With DFT-r2SCAN, we obtain for SrPdZnGa (R3m, #160) a states at the Fermi level per eV per atom of its element (Sr 4d) of 0.41, a states at the Fermi level per eV per atom of its element (Pd 4d) of 0.19, a states at the Fermi level per eV per atom of its element (Zn 3d) of 0.012, a states at the Fermi level per eV per atom of its element (Ga 4s) of 0.034 and a states at the Fermi level per eV per atom of its element (Ga 4p) of 0.92.
Calculations on TaCoRu (P6_3/mmc, #194) with DFT-r2SCAN yield a nearest neighbours (Ta–Co) of 2.44 Å and a nearest neighbours (Ru–Ru) of 2.64 Å.
Calculations on CaCoAgGe (P4/nmm) with DFT-r2SCAN yield a magnetic moment of 0.00 μB/atom.
Calculations on LiTa4O8 (Cm, #8) with DFT-r2SCAN yield a resistivity times mean free path along worst axis of 202 ×10⁻¹⁶ Ω m².